DFT results

1. ScYN2 (space group Pmmn): PET-OMat-S (machine-learned potential) V/N 13 Å3/atom
2. monoclinic Al₂Cu₂SSeTe₂ (space group C2, no. 5): DFT-PBEsol V/N 23 Å3/atom